First-principles data

DFT-LDA predicts that NbCu (#221) (remark: doubtful) has a mean density of states in a window of roughly ±0.2 eV centred on EF of 0.654 states/eV per atom.

GGA-PBE gives Al₆CuIr (#187) (under 10 GPa) a mean density of states in a window of roughly ±0.2 eV centred on EF of 0.312 states/eV per atom.

RPBE+SOC gives rock-salt HfC (#225) a mean density of states in a window of roughly ±0.2 eV centred on EF of 0.138 states/eV per atom.

AM05 predicts that Sn2HgSeTe2 (P3m1) has a mean density of states in a window of roughly ±0.2 eV centred on EF of 0.423 states/eV per atom.

r²SCAN+SOC gives ZrTiN₂ (#187) a mean density of states in a window of roughly ±0.2 eV centred on EF of 0.279 states/eV per atom.

r²SCAN gives Zr₅Te₄ (#87) a mean density of states in a window of roughly ±0.2 eV centred on EF of 0.572 states/eV per atom.

PBE+SOC gives Pb₃La (#221) (remark: doubtful) a mean density of states in a window of roughly ±0.2 eV centred on EF of 0.663 states/eV per atom and a mean Fermi speed of 4.221 10⁵ m/s.

GGA-PBEsol gives Au3In (Pmmn) (+1.6% uniaxial strain along [100]) a mean density of states in a window of roughly ±0.2 eV centred on EF of 0.314 states/eV per atom, a ΔE vs. the undeformed cell of 0.679 meV per atom and a uniaxial stress (tension positive) of 0.887 GPa.

RPBE predicts that Co3InN (Pm-3m) has a mean density of states in a window of roughly ±0.2 eV centred on EF of 0.556 states/eV per atom, a near-EF spin polarization of -46.47 % and a largest atomic spin magnetic moment of 1.008 Bohr magnetons.

optB88-vdW predicts that CdGe₂SnTe₅ (#156) (lattice fixed to that of CuGe₂SnTe₅) has a mean density of states in a window of roughly ±0.2 eV centred on EF of 0.669 states/eV per atom.

GGA-PBEsol gives CrZrN₂ (#187) (lattice fixed to that of ZrMoN₂) (remark: doubtful) a mean density of states in a window of roughly ±0.2 eV centred on EF of 0.469 states/eV per atom and a mean Fermi speed of 1.635 10⁵ m/s.

r²SCAN gives Li2TiTa (Pmm2) (on the lattice of Li2ScTa) a mean density of states in a window of roughly ±0.2 eV centred on EF of 0.657 states/eV per atom and a mean Fermi speed of 3.685 10⁵ m/s.

AM05 gives rock-salt LaSb (under 2 GPa) a mean density of states in a window of roughly ±0.2 eV centred on EF of 0.166 states/eV per atom and a mean Fermi speed of 5.110 10⁵ m/s.

GGA-PBE predicts that SnPtBa₆O₂ (#123) has a mean density of states in a window of roughly ±0.2 eV centred on EF of 0.554 states/eV per atom.

SCAN predicts that VTaC (#164) has a mean density of states in a window of roughly ±0.2 eV centred on EF of 0.342 states/eV per atom.

GGA-PBEsol predicts that Ag₂Co (#164) (lattice fixed to that of CoCu₂) has a mean density of states in a window of roughly ±0.2 eV centred on EF of 0.782 states/eV per atom, a mean Fermi speed of 3.880 10⁵ m/s, a near-EF spin polarization of -57.16 % and a largest atomic spin magnetic moment of 1.220 Bohr magnetons.

PBE+D3(BJ) predicts that Pt₂TiSe₆ (#164) (biaxially strained by -1.2% in the (0001) plane) has a mean density of states in a window of roughly ±0.2 eV centred on EF of 0.265 states/eV per atom, a ΔE vs. the undeformed cell of 3.146 meV per atom and a mean in-plane normal stress in the tension-positive convention of -2.042 GPa.

vdW-DF-cx gives VWSe₄ (#187) (uniaxial strain ε = -1.5% along [11̄00]) a mean density of states in a window of roughly ±0.2 eV centred on EF of 0.252 states/eV per atom, a near-EF spin polarization of -29.21 % and a largest atomic spin magnetic moment of 0.943 Bohr magnetons.

rSCAN predicts that WTaS₂Se₂ (#156) has a mean density of states in a window of roughly ±0.2 eV centred on EF of 0.409 states/eV per atom.

r²SCAN predicts that Ni₃Ta (#225) has a mean density of states in a window of roughly ±0.2 eV centred on EF of 1.082 states/eV per atom and a mean Fermi speed of 2.694 10⁵ m/s.

GGA-PBE gives IrOsS₄ (#10) (lattice fixed to that of OsIrSe₄) a mean density of states in a window of roughly ±0.2 eV centred on EF of 0.955 states/eV per atom.

r²SCAN gives IrOS (#156) a mean density of states in a window of roughly ±0.2 eV centred on EF of 0.915 states/eV per atom and a mean Fermi speed of 2.202 10⁵ m/s.

r²SCAN predicts that Mg₃Pt₂ (#194) has a mean density of states in a window of roughly ±0.2 eV centred on EF of 0.391 states/eV per atom.

DFT-LDA predicts that MoNBr (#65) (under 6 GPa) has a mean density of states in a window of roughly ±0.2 eV centred on EF of 0.723 states/eV per atom.